Simulation summary

Calculations on silicon (100) surface, initially bare with p(2×2) buckled dimers, with 1.7 × 10¹⁴ F atoms/cm² adsorbed (A = 1.18 nm² per surface cell) with r²SCAN+rVV10 yield a number of cleaved back bonds in the supercell of 0.0. With r²SCAN+rVV10, we obtain for a rearranged form of amorphous Al2O3 with OH, after adsorbing 5.4 HF per nm² (1.11 nm² cell) (remark: a rebuilt layer, which a real surface needn't reach; one patch of a glass that a learned potential made) a number of cleaved back bonds in the supercell of 8.